1. unsupported (101) nanosheet comprising 8 cationic layers of orthorhombic Pca21-HfO₂, polarization along c, 1 Cl⁻ adsorbed on the positive surface and 1 H⁺ on the negative surface per 36 Å² cell: r2SCAN+rVV10 (remark: not checked against measurements; sensitive to the arrangement of H) vacuum level offset ΔE_vac (positive polar face minus negative polar face) 1.37 eV, Δ(E_vac − E_VBM) relative to the bare film (bulk VBM, mean of the two faces) 0.03 eV
2. unsupported (101) nanosheet comprising 8 cationic layers of orthorhombic Pca21-Hf₀.₅Zr₀.₅O₂, polar axis c, Hf and Zr in alternate planes, at -1.5% biaxial strain, with 1 × (OH⁻ added on the positive face and H⁺ added on the negative face) per 36 Å² cell: r2SCAN+rVV10 (remark: not checked against measurements; sensitive to the arrangement of H) vacuum level offset ΔE_vac (positive polar face minus negative polar face) 0.03 eV
3. unsupported (101) nanosheet comprising 4 cationic layers of orthorhombic Pca21-ZrO₂, P along [001], double-sided H₂O adsorption (3 per face) with 1 H⁺ removed at P+ and re-adsorbed at P−, all per 37 Å² cell: r2SCAN+rVV10 (remark: not checked against measurements; sensitive to the arrangement of H) vacuum level offset ΔE_vac (positive polar face minus negative polar face) -0.36 eV, Δ(E_vac − E_VBM) relative to the bare film (bulk VBM, mean of the two faces) -0.60 eV